First-principles data

tetragonal Ba₂SnO₄ (001) on orthorhombic PbCl₂ (100) was studied in r2SCAN+rVV10, where its work of separation equals 0.23 J/m², its shortest interfacial contact distance equals 3.17 Å and its interface dipole (ID) equals -0.33 eV.
cubic LaNi₂ (110) on D88 Ti₅Si₃ (101̄0) was studied in r2SCAN+rVV10, where its work of separation equals 3.87 J/m², its shortest interfacial contact distance equals 2.21 Å and its contact potential V_c equals -1.20 eV.
Within r2SCAN+rVV10, zinc-blende ZnTe (110) on tetragonal BaZrN₂ (001) is found to have a work of separation of 0.29 J/m², a shortest interfacial contact distance of 3.54 Å and an interface dipole (ID) of 0.82 eV.
cubic RbAu (110) on rhombohedral MoS₂ (0001) was studied in r2SCAN+rVV10, where its work of separation equals 0.40 J/m², its shortest interfacial contact distance equals 3.32 Å and its interface dipole (ID) equals -1.56 eV.